First-principles data

| compound | space group | case | theory | remark | highest zone-center phonon [cm-1] |
|---|---|---|---|---|---|
| Hg3 Pb2 Te5 | I-4m2, No. 119 | using the Cd2Hg3Te5 cell parameters | SevenNet-l3i5 (machine-learned potential) | without LO-TO splitting | 136 |
| CdZnTe2 | Pmm2 | -2% biaxial strain in the (001) plane | bond-order (force field) | without LO-TO splitting | 240 |
| LaScP2 | P4/mmm | - | HSE12s | without LO-TO splitting | 325 |
| Al3 Cu3 Nb1 Ta1 | P4mm, No. 99 | -1.5% isotropic strain within the (001) plane | DFT-HSE06 | without LO-TO splitting | 365 |
| PbB2SnO6 | R-3 | - | DFT-r2SCAN | without LO-TO splitting | 1233 |
| As1 Pb1 Te2 Zr2 | P-4m2, No. 115 | - | rVV10 | without LO-TO splitting | 186 |
| Cd2 S1 Se1 | Pmn21, No. 31 | - | DFT-r2SCAN | without LO-TO splitting | 275 |
| Ge1 Hf1 O8 Sn2 | Imm2, No. 44 | - | DFT-r2SCAN | without LO-TO splitting | 806 |
| I1 In1 O6 Sr1 | P312, No. 149 | using the RaInO6I cell parameters | GAM | without LO-TO splitting | 635 |
| Sc4GaN5 | Immm | - | PET-OMAD-S (machine-learned potential) | without LO-TO splitting | 665 |
| Al1 In1 N3 Sc1 | P3m1, No. 156 | ε_[1-100] = -2.25%, uniaxial | DFT-PBEsol | without LO-TO splitting | 674 |
| Cs1 Na2 Nb1 O4 | I-42m, No. 121 | -2% isotropic strain within the (001) plane | r²SCAN+D3(BJ) | without LO-TO splitting | 821 |